Computed values

formula  symmetry  case  functional  remark  result
Al(Me-amd)Cl2* → AlCl2* + Me-amd* on Al/Ni-terminated NiAl(110)  -  Me-amd: N,N'-dimethylacetamidinate  harmonic transition-state theory on RPBE//rev-vdW-DF2  the reactant is unbound in this method, so this means little  log10(k1/s⁻¹), forward step, T = 200 °C 6.4; log10(k1/s⁻¹), forward step, T = 300 °C 7.4; log10(k1/s⁻¹), forward step, T = 400 °C 8.1
rutile TiO2 with 1 In for Ti and 1 F for O in 8 formula units  -  lowest arrangement found, stress-free, space group Cm, the ideal rutile cell's axes a ≤ b  LDA  not checked against measurements  cell length a 4.600 Å; b lattice parameter 4.600 Å; lattice parameter c 2.972 Å; cell volume per formula unit 31.43 Å³; largest departure of a unit-cell angle from 90° 1.2 degrees
a free-standing (001) film of 6 cation layers cut from polar orthorhombic (Pca21) HfO2  -  polar axis c, with 2 × (O replaced by 2 F) on each face per 26 Å² cell, faces named by its polarization as cut  LDA on r2SCAN+rVV10 geometries  not checked against measurements  bulk energy difference ΔE, parent phase minus monoclinic (P21/c) phase 48.6 meV per cation
Σ9 (114)[1-10] symmetrical tilt grain boundary of face-centred cubic Cu  -  -  r2SCAN  a lower structure may exist; may depend on the cell's size  largest interstitial site radius, taken to the nearest atomic centre rather than the atom's surface 1.90 Å
anatase titania  -  complex of a hydrogen interstitial and a vacancy on the titanium sublattice, charge -3, atom: Ti with 6 O at 1.81 to 2.17 Å, 2.9 Å from the defect  PBEsol ΔSCF on r2SCAN geometries  such values missed their lab check, which had only other elements  EB(Ti 2p) − EB(Ti 2p, perfect crystal) -0.61 eV
amorphous In-Ga oxide (In:Ga = 1:1)  -  O atom (bonded to 2 In and 1 Ga; 3.16 Å from the defect) at an O vacancy holding one H (charge +1; as H on metal; the missing O was bonded to 3 In; nearest metals In at 2.0 Å, In at 2.2 Å, In at 2.5 Å, Ga at 3.4 Å and In at 3.4 Å)  r2SCAN  not checked against measurements; a learned potential made the glass; without the cell's charged background, about 0.2 eV higher per unit of positive charge; with the core hole its sign may differ  O 1s binding energy shift in the initial-state approximation, relative to the O mean in the pristine film -0.41 eV; O 1s binding energy shift in the initial-state approximation, relative to the same atom without the defect 0.04 eV
gaseous PS  -  name: phosphorus monosulfide  ωB97M-V//ωB97X-D3(BJ)  not checked against measurements  vertical ionization potential 7.93 eV; ionization energy (adiabatic) 7.83 eV; EA (vertical) 1.30 eV; AEA 1.49 eV; anion vertical detachment energy 1.63 eV
Si–O bond cleavage in SiH3–OSiH3 (hydrogen silsesquioxane cluster model) by HF with H3O⁺ in aqueous solution  -  3 further explicit waters, etchant at 1 mol/L, its parts already together, associative path  ωB97M-V/SMD//B3LYP-D4  this method missed its lab check; no saddle was found, so a constrained structure stands in for it  E_elec(TS3, Si–O cleavage) − ΣE_elec(isolated reactants) -23.3 kJ/mol
chlorine-passivated Si0.5Ge0.5(100)-(2×1) surface with a single Cl on every dimer atom  -  reaction SiH2Cl2 → SiH2Cl* + Cl* (opening one of the surface's Si-Ge bonds), 1.22 nm² cell  optB88-vdW//r2SCAN+rVV10  r2SCAN+rVV10 missed its lab check on barriers; a lower path may exist; one random arrangement of the alloy  ΔE‡ (from the adsorbed state) 2.26 eV; TS energy relative to separated reactants 1.92 eV
amorphous In-Zn-O with In:Zn = 1:1  -  Zn atom (bonded to 4 O; 3.29 Å from the defect) at interstitial H (charge -1; as a hydroxyl; nearest metals In at 2.3 Å, In at 2.7 Å, Zn at 2.8 Å, In at 2.8 Å and Zn at 3.0 Å)  r2SCAN  not checked against measurements; a learned potential made the glass; it may ionize in a larger cell; metals trap two of the electrons, and in HSE06 such forms are almost never as stable as charge +1; includes a lasting rearrangement of the glass; without the cell's charged background, about 0.2 eV higher per unit of positive charge; with the core hole its sign may differ  Zn 1s binding energy shift in the initial-state approximation, relative to the Zn mean in the pristine film -0.28 eV; Zn 1s binding energy shift in the initial-state approximation, relative to the same atom without the defect 0.13 eV
the reaction CCHC(O)CHCCHC* → CCHCCHCO* + CHC* on Ru(0001)  -  -  harmonic transition-state theory on rev-vdW-DF2  this method missed its lab check on barriers  log10(k1/s⁻¹), forward step, T = 200 °C 1.9; log10(k1/s⁻¹), forward step, T = 300 °C 4.0; log10(k1/s⁻¹), forward step, T = 400 °C 5.4; base-10 logarithm of the per-site reverse rate constant in s⁻¹ at 300 °C and unit coverages 3.7
Ca-Si co-doped wurtzite AlN with 16.7% Ca and 16.7% Si on the cation sites  -  (0001) film at -1% biaxial strain, one quasi-random Al32Ca8Si8N48 cell, single domain  r2SCAN  the same calculation in r2SCAN+rVV10 missed its lab check; functionals disagree widely  substrate-clamped piezoelectric constant d33,f in the out-of-plane direction 1.85 pm/V
H-covered 4H-SiC(11-20)  -  neutral B atom on C's site, 1.07 nm² cell  rev-vdW-DF2//r2SCAN+rVV10  r2SCAN+rVV10 missed its lab check  segregation energy from the fifth atomic layer to the top atomic layer (negative if favourable) -0.17 eV; segregation energy from the fifth atomic layer to the second atomic layer (negative if favourable) -0.01 eV; segregation energy E_seg in the third atomic layer relative to the fifth (negative if favourable) 0.00 eV; segregation energy from the fifth atomic layer to the fourth atomic layer (negative if favourable) -0.01 eV; segregation energy from the fifth atomic layer to the top atomic layer, with that site's H gone to the gas as ½ H2 (negative if favourable) 0.27 eV
rock salt GaN with Er on 16.7% of the cation sites  -  stress-free, one quasi-random Ga40Er8N48 cell  r2SCAN+rVV10  this method missed its lab check  ΔE relative to wurtzite 636.0 meV per formula unit
amorphous AlOF  -  reaction Al* + 3 F* + 2 NH3(g) → Al vacancy + AlF3(NH3)2(g) at a top Al atom (originally bonded to 4 F and 2 O), in a rebuilt form of the surface, 1.39 nm² cell  HSE06-D3(BJ)//r2SCAN+rVV10  not checked against measurements; one site of one small amorphous model  total reaction energy per atom removed 2.56 eV
Mo (molybdenum)  Im-3m  diffusion of molybdenum-site zinc via molybdenum vacancies, path: the lowest for long-range travel  PBEsol  this method missed its lab check  activation volume for migration (positive when the barrier increases with pressure) 0.2 Å³; strain derivative of the migration barrier for biaxial strain in the (110) plane (tensile positive), minimum over orientations -45 meV/%; highest slope of migration energy vs. tensile biaxial strain in the (110) plane among hop orientations 43 meV/%; min. dE_m/dε over orientations (uniaxial stress ∥ [100], tensile ε > 0) -4 meV/%; upper limit over orientations of the slope of hopping barrier versus tensile strain, uniaxial loading along [100] 2 meV/%
hydroxylated α-cristobalite SiO2(101) (single silanols, 4.9 OH/nm²)  -  C atom (in C8H14HfNO; bonded to 3 H and O) of the adsorbed product of the step O-Hf(C5H5)(NMe2)2* + MeOH → O-Hf(C5H5)(NMe2)(OMe)* + HNMe2 (earlier: HfCp(NMe2)3 binds at O-H and loses NMe2 as HNMe2), coverage 0.61 per nm²  r2SCAN ΔSCF on r2SCAN+rVV10 geometries  its lab check passed, but had no case like this; the product may have lower forms  C 1s binding energy (referenced to the vacuum level of the adsorbate-free surface, calibrated to one measured line) 291.98 eV
ZrO2 (polar orthorhombic Pca2₁) doped with Mg on 3.12% of the cation sublattice and charge-balanced by vacancies on 1.56% of O sites  -  (001) film at -3% biaxial strain, one quasi-random Zr31MgO63 cell, uniform polarization reversal with the polar and spacer layers swapping roles  r2SCAN+rVV10  -  average displacement of the anions with respect to the cations 0.589 Å; path-averaged Z* per anion -2.08 e
otherwise hydrogen-terminated 4H-SiC(0001) surface with steps one bilayer high  -  reaction BH3(g) → BH2* + H* (dissociative adsorption; BH2 goes to the C atom and H to the Si atom) at an atom of a step's edge and a top atom bonded to it (bare C and bare Si), 2.62 nm² cell  r2SCAN+rVV10  -  change in zero-point energy from the separated reactants to the product 0.14 eV
amorphous Ta2O5 with 4.7 OH per nm²  -  (1-ethyl-1,4-cyclohexadiene)(ethylbenzene)ruthenium adsorbed, 1.27 nm² cell  optB88-vdW//r2SCAN+rVV10  not checked against measurements; one patch of a glass that a learned potential made; the slab has a lower form  molecular E_ads, negative for exothermic adsorption -1.66 eV
amorphous InGaZnO4 quenched at 270 K/ps  -  O atom (bonded to 1 In, 1 Ga and 1 Zn; 3.83 Å from the defect) (the lower in coupling of 2 such) at an O vacancy (charge +2; the missing O was bonded to 2 In and 1 Zn; nearest metals Zn at 2.0 Å, In at 2.5 Å, In at 2.6 Å, Zn at 2.8 Å and Zn at 3.0 Å)  HSE06 on r2SCAN geometries  such values missed their lab check; a learned potential made the glass; includes a lasting rearrangement of the glass; the sign means little, as η is near 1  nuclear quadrupole coupling constant C_Q of ¹⁷O 4.77 MHz
aqueous conversion of [Cu(NO3)(H2O)3] (tetrahedral, singlet, ligand bound by 1 O) to [Cu(NO3)(H2O)] (linear, singlet, ligand bound by 1 O)  -  balanced by liquid water; ligand, in any protonation state: nitrate  ωB97M-V/SMD//B3LYP-D4 with no outer waters  not checked against measurements  standard free energy change ΔG° at 25 °C -9.6 kJ/mol
wurtzite CoO(0001) with 5.7 bridging OH per nm² (a model of cobalt's native oxide)  -  reaction [C2H3O2]* + Ru(tmm)(CO)3 → [C2H3O2]Ru(tmm)(CO)2* + CO (Ru(tmm)(CO)3 = tricarbonyl(trimethylenemethane)ruthenium) at a full inhibitor layer of acetic acid (bound by AcOH + OH* → C2H3O2* + H2O; 5.7 per nm²), less one molecule per cell,, 1.40 nm² cell, gas at 10 Pa  transition-state theory on rev-vdW-DF2//r2SCAN+rVV10  not checked against measurements; an unconfirmed saddle; this method nearly closes the oxide's gap; with estimated vibrations  log10 of net reaction events per site per second at 150 °C, disregarding competing reactions -28.6; log10 of net reaction events per site per second at 250 °C, disregarding competing reactions -23.3; log10 of net reaction events per site per second at 350 °C, disregarding competing reactions -19.8
amorphous indium gallium zinc oxide with an atomic ratio of In:Ga:Zn = 1:1:2  -  In atom (neighbours O at 2.11, 2.12, 2.17, 2.24 and 2.31 Å; nearest metal In at 3.27 Å; 2.46 Å from the defect) at an O vacancy (charge +1; the missing O was bonded to 2 In and 2 Zn; nearest metals Zn at 1.9 Å, In at 2.0 Å, In at 2.5 Å, Zn at 3.0 Å and Ga at 3.4 Å)  r2SCAN  not checked against measurements; a learned potential made the glass; this method's Ga and In couplings were 30 to 70% too small in two measured radicals; the isotropic part lacks core polarization; this form is never the stable one in HSE06  ¹¹⁵In isotropic hyperfine coupling constant 136 MHz; ¹¹⁵In hyperfine coupling tensor principal component (smallest in magnitude) 128 MHz; intermediate-magnitude principal value of the ¹¹⁵In hyperfine tensor 129 MHz; largest-magnitude principal value of the ¹¹⁵In hyperfine tensor 151 MHz